Calculated properties

LiCuCO$_{3}$ (P2$_{1}$/c) by r²SCAN → minimum carbon–oxygen bond distance d$_{min}$ 1.27 Å, minimum copper–oxygen bond distance d$_{min}$ 1.91 Å, minimum lithium–oxygen bond distance d$_{min}$ 1.92 Å
4H-SiC, Al$_{\mathrm{Si}}$-Si$_{\mathrm{C}}$ pair by HSE (remark: shallow levels aren't counted) → minimum stable defect charge q -1 e
LiNbCl6 (R-3), W on Nb's site by r2SCAN+rVV10 with HSE06 band edges (remark: The perfect crystal gains by a distortion that a defect or a carrier set off in another calculation, so it is probably unstable at 0 K, and these numbers are for the undistorted form) → number of unpaired spins in charge state +1 0.00, number of unpaired spins in charge state 0 1, number of unpaired spins in charge state -1 2
(102)-oriented BaAlGeF surface (P4/nmm), top layer AlF, then BaGe by r²SCAN → half the trace of the surface stress tensor (tensile positive) 0.8 N/m
BaCaCrF7 (P2/c), (010) surface, ending in half a plane of F over 2 F, from the bulk band edges by r2SCAN+U → electron affinity 3.22 eV
bixbyite In2O3 (Ia-3), interstitial Cl, in the growth that favours it most by r2SCAN with HSE06 band edges (remark: further charges may be stable) → formation energy for E$_{F}$ in the middle of the band gap 4.62 eV
diamond cubic Si (Fd-3m), C on Si's site next to interstitial C by HSE (remark: at or just beyond a band edge in HSE06) → (+1/0) CTL above the VBM -0.06 eV, (+1/0) CTL below the CBM 1.21 eV
(101)-oriented C$_{3}$H$_{12}$NNaO$_{8}$P$_{2}$ surface (P$\bar{1}$), top layer 2 H (out of H$_{2}$O), then O, Na, H$_{2}$O, H, O (out of H$_{2}$O) and H, from the bulk band edges by HSE → electron affinity -0.03 eV
(010)-oriented Zr$_{3}$AlN surface (Cmcm), top layer half a layer of Al, then 2 Zr by r²SCAN → displacement of surface aluminum atoms away from the middle of the slab 0.00 Å
(10$\bar{1}$7)-oriented ordered Sr$_{0.5}$Ca$_{0.5}$Se$_{0.5}$S$_{0.5}$ surface (R3m), top layer half a layer of Se, then Sr, from the bulk band edges by r2SCAN+rVV10 → electron affinity 2.81 eV
(001)-oriented EuPd$_{2}$P$_{2}$ surface (I4/mmm), top layer P, then Eu by r²SCAN → WF 4.19 eV
alpha-quartz SiO$_{2}$, Mg$_{\mathrm{Si}}$-F$_{\mathrm{i}}$ pair by HSE (remark: Mg_Si–F_i(-3) may not be converged; Mg_Si–F_i can rearrange into a lower defect; F_i can rearrange into a lower defect) → E$_{b}$ (Mg$_{\mathrm{Si}}^{-2}$ + F$_{\mathrm{i}}^{-1}$ → (Mg$_{\mathrm{Si}}$–F$_{\mathrm{i}}$)$^{-3}$, isolated defects minus complex) -1.21 eV
TiMnAl2 (P4/mmm), (100) surface, ending in half a plane of Al over TiMn by r²SCAN → WF 4.09 eV
(010)-oriented CaGa$_{2}$S$_{4}$ surface (Fddd), top layer S, then 2 Ca, from the bulk band edges by HSE → ionisation energy 6.23 eV
AgTaO$_{3}$ (R$\bar{3}$c) by r2SCAN with HSE06 band edges → p-type Fermi-level pinning energy relative to the valence band maximum 0.96 eV, n-type doping limit (E$_{CBM}$ − E$_{F}$) 1.74 eV
h-BN (P63/mmc), Al on B's site next to C on N's site by r²SCAN → E$_{b}$ (Al$_{\mathrm{B}}^{0}$ + C$_{\mathrm{N}}^{+1}$ → (Al$_{\mathrm{B}}$–C$_{\mathrm{N}}$)$^{+1}$, isolated defects minus complex) 0.44 eV, E$_{b}$ (Al$_{\mathrm{B}}^{0}$ + C$_{\mathrm{N}}^{0}$ → (Al$_{\mathrm{B}}$–C$_{\mathrm{N}}$)$^{0}$, isolated defects minus complex) -0.18 eV, E$_{b}$ (Al$_{\mathrm{B}}^{0}$ + C$_{\mathrm{N}}^{-1}$ → (Al$_{\mathrm{B}}$–C$_{\mathrm{N}}$)$^{-1}$, isolated defects minus complex) -0.41 eV
La$_{2}$AuScTe$_{5}$ (Cmc2$_{1}$), point defect V$_{\mathrm{La}}$, position 4a, x/a = 0, y/b = 0.12, z/c = 0.38 by r2SCAN+rVV10 with HSE06 band edges → (0/-1) CTL above the VBM 0.01 eV, (0/-1) CTL below the CBM 0.44 eV, (-1/-2) CTL above the VBM 0.03 eV, (-1/-2) CTL below the CBM 0.42 eV, (-2/-3) CTL above the VBM 0.07 eV, (-2/-3) CTL below the CBM 0.37 eV
MoO$_{3}$-II, point defect S$_{\mathrm{O}}$, Wyckoff position 2e at (0.6, 0.25, 0.18), chemical potentials fixed by the host's decomposition products by r2SCAN+rVV10 with HSE06 band edges → defect formation energy of the +4 charge state for E$_{F}$ at the valence band edge -3.22 eV, defect formation energy of the +3 charge state for E$_{F}$ at the valence band edge -1.75 eV, defect formation energy of the +1 charge state for E$_{F}$ at the valence band edge 3.47 eV, defect formation energy of the 0 charge state for E$_{F}$ at the valence band edge 5.83 eV, defect formation energy of the -1 charge state for E$_{F}$ at the valence band edge 8.57 eV
D023-ZrGa3 (I4/mmm), neutral Zr vacancy, Zr-rich by r²SCAN → formation enthalpy 2.46 eV
(011)-oriented monoclinic NiWO$_{4}$ surface, top layer O, then Ni, from the bulk band edges by HSE → electron affinity 3.31 eV
(001)-oriented BaV$_{3}$O$_{8}$ surface (P2$_{1}$/m), top layer O, then O and V by r2SCAN+U → energy of filled surface states above the top of the valence band 0.37 eV, half the trace of the surface stress tensor (tensile positive) 1.7 N/m
ordered zinc-blende In$_{0.5}$Ga$_{0.5}$As, O hopping between interstitial positions, charge state 0 by CCSD(T) embedded in RPA+ (remark: The program warned of gap_may_close; The region's orbitals weren't clearly set apart from the rest in both structures, so the two regions may not be alike) → migration energy within the (0 0 1) plane 1.54 eV
monoclinic AlNbO$_{4}$, point defect Ti$_{\mathrm{Nb}}$ by r2SCAN with HSE06 band edges (remark: further charges may be stable) → number of unpaired spins in charge state 0 1, number of unpaired spins in charge state -1 0.00
Nb$_{2}$CAs MAX phase, neutral point defect V$_{\mathrm{As}}$, As-rich limit by r²SCAN → formation energy of the unrelaxed defect 2.57 eV, variation of the total magnetic moment 0.0 Bohr magnetons